Computed values

Compound & Case & Theory & Remark & C_Q(¹¹⁵In) [MHz] \\
\hline
amorphous InGaZnO4 of low density (5.53 g/cm³) & In atom (bonded to 6 O; 2.81 Å from the defect) at an O vacancy holding two H (charge +2; as one H on metal and a hydroxyl; the missing O was bonded to 2 In and 2 Zn; nearest metals In at 1.9 Å, In at 2.1 Å, Zn at 2.4 Å, Zn at 3.1 Å and Ga at 3.6 Å) & LAK on r2SCAN geometries & such values missed their lab check, which had only other elements; a learned potential made the glass & 210 \\